r2SCAN+rVV10 gives Ga₂Te₃(021) (Cc) a surface energy of 0.49 J/m².
r2SCAN+U predicts that VCu₇La₈O₂₄ (Pm3̄m) has a magnetic moment of 0.01 μB per atom.
HSE06 predicts that In₂CdCu₂Se₅ (Cm) has a calculated band gap of 0.57 eV.
HSE06 gives SnTi₁₂Zr₄Ba₁₅O₄₈ (Cm) (NSP calculation) a formation energy of -3.21 eV per atom.
r2SCAN+U, at the ground state's structure predicts that LaHSiO₃ (P6̄2c) has an estimated depth of Ce³⁺'s 5d level below the conduction band of 0.56 eV.
PBEsol predicts that Heusler InAu₂Pr(331) has a surface energy of 1.04 J/m².
r2SCAN, against HSE06's band edges gives interstitial Mg in Bi12GeO20 (I23) a defect's deepest level, from the nearer band edge of 0.57 eV.
r2SCAN+rVV10 gives ordered Cd₀.₅Zn₀.₅Te(100) (I4̄2d) a surface energy of 0.50 J/m².